First-principles data

crystal & symmetry & system & theory & remark & result \\
\hline
ordered Nb2WSi0.5Ge1.5 & Amm2 & - & rev-vdW-DF2 & - & density of states within about 0.4 eV of the Fermi energy 0.604 states/eV per atom \\
SrAs2S4 & P1 & neutral Cu interstitial, supercell size: 35 atoms, reference: pure elements & r2SCAN+D4+SOC & doubtful: it includes the strain energy of another functional's geometry & formation enthalpy 0.41 eV \\
BaTlSb & P6_3mc & (10-10) slab, 12.6-Å-thick slab & PET-OMat-S (machine-learned potential) & - & specific surface energy 0.55 J/m² \\
Sn2HfF8 & - & isolated sheet & vdW-DF-C09 & - & electron affinity (EA) 1.72 eV \\